formula; space group; system; method; local p-channel spin population (PAW-sphere projection) [electrons]
alpha-Al2O3; R-3c; C on Al's site next to Ga on Al's site, charge +2, spin 1/2, about C1 symmetry, nucleus: O with 3 Al at 1.86 to 2.02 Å, with the most spin; HSE06; 0.622